HSE06 gives Li<sub>7</sub>O<sub>2</sub>Cl<sub>3</sub> (#139) a calculated lowest direct bandgap of 6.813 eV.
HISS predicts that MgTl2Se4 (P-42m) has a calculated lowest direct bandgap of 1.307 eV.